With DFT (r2SCAN), we obtain for the (010) surface of LaAuS2 in C2/m (9.2 Å film) an E_surf of 0.5 J/m2.
Calculations on a neutral bismuth-site vacancy (V_{Bi}) in Sr2AlBiO6 in P21/c, No. 14 (supercell of 40 atoms) with N12 yield a computed E_LUMO − E_HOMO of 0.080 eV.
Calculations on LiCuGa2Se4 in I-42m, No. 121 with DFT (r2SCAN) yield a Debye temperature (elastic) of 270.6 K.
With DFT (PBEsol), we obtain for Al5AsTe2Se2 in Immm, No. 71 an atomic volume of 21 Å³/atom.